DFT results

At the rev-vdW-DF2 level, the band of the symmetric C-H stretch of CH3 bonded to Si (one mode per cell) at the reacting site after the step SiMe3(NMe2) → SiMe3* + NMe2* on Si₃N₄(0001) (β phase, clean surface) (cell covering 1.5 square nanometres) (remark: not checked against measurements; the product may have lower forms) shows an infrared band strength per cell for out-of-plane polarisation of 5.3 km/mol.
At the harmonic transition-state theory on RPBE//rev-vdW-DF2 level, the reaction cyclo[C(CH2CH3)(SiI)CHCHCHCH]* → cyclo[C(CH2CH3)(Si)CHCHCHCH]* + I* on Co/Si-terminated CoSi2(110) shows a log10 of the forward rate coefficient in s⁻¹ at 200 °C of 9.0, a log10 of the forward rate coefficient in s⁻¹ at 300 °C of 9.8, a log10 of the forward rate coefficient in s⁻¹ at 400 °C of 10.3 and a log10 of the reverse rate constant in s⁻¹ at 300 °C, per site at unit coverages of 3.8.